First-principles data

Task: estimate the RPBE result for Al on the Ni site at the (110) twin boundary in MnP-type NiSi (1 solute atom per 0.68 nm²) (remark: not checked against measurements).
Answer: segregation energy from a substitutional site in bulk NiSi (negative if bound) (most stable site) -0.58 eV